First-principles data

With DFT (PBE), we obtain for monoclinic Rb3Ge3Br2ClI6 (Cm, no. 8) (under biaxial strain of +1.5% in the (001) plane) a calculated min. direct gap of 0.352 eV.
With r2SCAN meta-GGA, we obtain for Hf4CN3 (C2/m) (started as C2/m (form 2)) an average DOS within approximately ±0.4 eV of the Fermi level of 0.236 states/eV per atom and a ΔE relative to C2/m (form 1) of -6.50 meV atom⁻¹.